First-principles data

Compound; Space group; Case; Method; Remark; Result
Ca₂CoMoO₆; I4/m; -; r²SCAN; -; formation energy from the elements -2.5 eV/atom
InGaAs₂; I-42m; In-site Sn (site 1 of 2), 1 out of 8; HSE06; doubtful: it includes the strain energy of another functional's geometry; substitution energy E_sub 1.3 eV